antipolar orthorhombic (Pbca) ZrO2 with Si on 12.5% of the cation sites, with the dopants clustered on neighbouring sites, Zr$_{28}$Si$_4$O$_{64}$ supercell, zero stress | r²SCAN (remark: not checked against measurements; the monoclinic phase is strongly distorted) | total energy relative to monoclinic 99.9 meV per formula unit
m-phase HfO$_2$ (P21/c) with a cerium content of 9.38% of all cations, unstressed, disorder represented by a single Hf$_{29}$Ce$_3$O$_{64}$ quasirandom cell | LDA (remark: not checked against measurements) | energy difference from the polar Pca2_1 phase, E − E(Pca2_1) -24.6 meV per formula unit